Calculated properties

r2SCAN predicts that an ultrathin sheet of SnGeSeTe (remark: doubtful) has an electron affinity of 3.42 eV.
LAK gives an ultrathin sheet of MoW₃S₈ an electron affinity of 4.20 eV.
PBEsol predicts that a sheet of WTe2 has an electron affinity of 3.55 eV.
PBE predicts that an ultrathin sheet of Pd₂TeSeS₂ (remark: doubtful) has an electron affinity of 4.05 eV.
HSE06@PBE gives an ultrathin sheet of SnSiS₂Se₂ (in-plane εxx = εyy = +1.5%) (remark: doubtful) an electron affinity of 5.71 eV.
PBE predicts that an ultrathin sheet of TiSnF₈ (in-plane εxx = εyy = -2%) has an electron affinity of 6.69 eV.
PBEsol gives a sheet of PtSe2 an electron affinity of 4.34 eV.
PBE+D3(BJ) gives an ultrathin sheet of Al₄TeSSe₂ (remark: doubtful) an electron affinity of 3.74 eV.
LDA predicts that a sheet of AuCl has an electron affinity of 3.62 eV.
PW91 predicts that an ultrathin sheet of boron monoarsenide has an electron affinity of 4.17 eV.
r2SCAN gives an ultrathin sheet of germanium(II) oxide an electron affinity of 3.25 eV.
LDA gives an ultrathin sheet of molybdic oxide (in-plane εxx = εyy = -2%) an electron affinity of 7.19 eV.